Computed values

We ran r2SCAN on Al4TiGeO10 (space group Amm2) and found that its directional harmonic mean hole mass ⟨1/mh*⟩⁻¹ is 1.314 m_0. When Cd₂CaNa₂Te₄ (space group No. 12) is calculated with PBEsol+D3, the directional harmonic mean hole mass ⟨1/mh*⟩⁻¹ is 0.436 m_0. When GaCd₂NaO₄ (space group No. 121) is calculated with PBEsol, the directional harmonic mean hole mass ⟨1/mh*⟩⁻¹ is 0.579 m_0, the Voigt–Reuss–Hill shear modulus is 21.04 GPa, the E_Hill is 58.17 GPa, the C11 is 132.7 GPa and the C12 is 78.56 GPa. When ZrAg₃NaTe₄ (space group No. 215) is calculated with LDA, the directional harmonic mean hole mass ⟨1/mh*⟩⁻¹ is 0.479 m_0. We ran mTASK on RhScLiAs (space group No. 216) and found that its directional harmonic mean hole mass ⟨1/mh*⟩⁻¹ is 0.223 m_0. When SnAlNaO₄ (space group No. 82) is calculated with PBEsol (remark: doubtful), the directional harmonic mean hole mass ⟨1/mh*⟩⁻¹ is 4.899 m_0. We ran r2SCAN on Mg₂SeTe (space group No. 166) and found that its directional harmonic mean hole mass ⟨1/mh*⟩⁻¹ is 0.346 m_0 and its structural energy difference relative to the R3m form is 49.45 meV per atom. We ran GAM on TlCaO₆Cl (space group No. 149) (remark: doubtful) and found that its directional harmonic mean hole mass ⟨1/mh*⟩⁻¹ is 6.209 m_0. When Ge₂SSe₃ (space group No. 8) is calculated with PBEsol+D3(BJ), the directional harmonic mean hole mass ⟨1/mh*⟩⁻¹ is 0.442 m_0. We ran PBEsol on Ti₃HfSi₂C₆ (space group No. 156) and found that its directional harmonic mean hole mass ⟨1/mh*⟩⁻¹ is 1.650 m_0, its C11 is 294.4 GPa, its C12 is 124.0 GPa, its C13 is 116.2 GPa and its C33 is 290.9 GPa. We ran optB88-vdW on Ga₅P₄Sb (space group No. 119) and found that its directional harmonic mean hole mass ⟨1/mh*⟩⁻¹ is 0.122 m_0. When MgCdZn5O7 (space group R3m) is calculated with PBEsol, the directional harmonic mean hole mass ⟨1/mh*⟩⁻¹ is 0.512 m_0. We ran PBEsol on InAg₂F₅ (space group No. 71) (remark: doubtful) and found that its directional harmonic mean hole mass ⟨1/mh*⟩⁻¹ is 4.099 m_0. We ran r2SCAN on PbMgLi₂Se₃S (space group No. 1) and found that its directional harmonic mean hole mass ⟨1/mh*⟩⁻¹ is 0.576 m_0. When Cd₃Be₂Se₅ (space group No. 160) is calculated with r2SCAN, the directional harmonic mean hole mass ⟨1/mh*⟩⁻¹ is 0.359 m_0. When CdZn4S2Se3 (space group R3m) is calculated with r2SCAN+D3(BJ)-ATM, the directional harmonic mean hole mass ⟨1/mh*⟩⁻¹ is 0.322 m_0.